In2ZnGeN4 (Pna2_1, orthorhombic)
functional: r²SCAN
density: 6.58 g/cm³
energy above competing phases: 16 meV/atom
cohesive energy: 3.85 eV/atom

Co4Mn2TiSb3 (P4_2/nmc, tetragonal)
functional: r²SCAN
remark: the magnetic order is undecided
magnetic moment: 0.93 μB/atom

MoMg6Te35O78 (P1, triclinic)
functional: r²SCAN
remark: the magnetic order is undecided
largest atomic moment: 0.82 μB
magnetisation: 0.01 T

InPb5Cs6Br18(101) surface (P1, triclinic)
functional: r²SCAN+rVV10
surface energy: 0.23 J/m2

V4TiMgO9(01-12) surface (P-3, trigonal)
functional: r²SCAN
remark: on (01−12), next to O and V
barrier to splitting gaseous H2 in r2SCAN: 0.36 eV
barrier to splitting adsorbed H2 in r2SCAN: 0.64 eV
transition-state energy for splitting H2 in r2SCAN: 0.36 eV
energy of H2's fragments side by side in r2SCAN: 0.10 eV

BiTlK2Se3(110) surface (P2_13, cubic)
functional: r²SCAN+rVV10
remark: perhaps lowered by a distortion
surface energy: 0.35 J/m2

Si2AsPCl2 (P3, trigonal)
functional: HSE
computed least direct gap: 3.52 eV

Cs2BaO2 (R-3m), (0001) surface
functional: HSE06, as a correction to r²SCAN+rVV10
ionisation energy by HSE06: 1.99 eV
electron affinity by HSE06: -0.36 eV

GeSiH2Cl2 (Pmmn, orthorhombic)
functional: HSE
computed least direct gap: 3.56 eV
computed band gap with spin-orbit coupling: 3.56 eV

Y5Te6 (R-3m), no spin
functional: r²SCAN+rVV10
volume: 31.4 Å³/atom

pyrochlore Ho2Pb2O7
functional: HSE
remark: 4f levels left out
computed band gap: 2.27 eV

ThLa3N4(100) surface (Pm-3m, cubic)
functional: r²SCAN
remark: on the LaThN2 side of (100), with the saddle 0.41 eV below the gas
barrier to splitting gaseous NH3 in r2SCAN: 0.00 eV

ordered SrTe0.5Se0.5 (R-3m, rhombohedral)
functional: HSE
computed band gap: 2.56 eV

Nb2Co3Ge (P63/mmc), (10-12) surface
functional: r²SCAN
surface energy: 2.47 J/m2

ThB2O5 (Pnc2, orthorhombic)
functional: HSE
computed band gap: 6.08 eV

Rh2CoSi (Fm-3m)
functional: r²SCAN
formation energy: -0.47 eV/atom

Ga13Co3K2 (Pmma, orthorhombic)
functional: r²SCAN+rVV10
magnetic moment: 0.00 μB/atom

pyrochlore lutetium stannate
functional: r²SCAN
volume: 12.4 Å³/atom

Sr2TeBr2 (P-3m1)
functional: r²SCAN+rVV10
magnetic moment: 0.00 μB/atom

L10 iron palladium(101) surface
functional: r²SCAN
work function: 4.61 eV

AlZnON (P4_2/m, tetragonal)
functional: r²SCAN
shear modulus: 65 GPa
Young's modulus: 172 GPa

Pd2ZnSi (P21)
functional: r²SCAN
density: 9.05 g/cm³
energy above competing phases: 18 meV/atom
cohesive energy: 4.11 eV/atom
states at Fermi level: 0.22 per eV per atom

Si3C2N6 (R-3c, rhombohedral)
functional: HSE
computed least direct gap: 3.25 eV
density: 3.29 g/cm³
energy above competing phases: 505 meV/atom

Sn2Zn5Cu4Na (P4/mbm, tetragonal)
functional: r²SCAN
volume: 15.7 Å³/atom